First-principles data

At the r2SCAN+rVV10 level, hexafluoroacetylacetone (enol) adsorbed on Ge(100)-(2×1), with one H on each dimer atom (coverage 0.78 per nm², intact) shows a nearest nonbonded approach of adsorbate H to surface Ge of 3.12 Å and a maximum change in O–H bond length upon adsorption of -0.011 Å.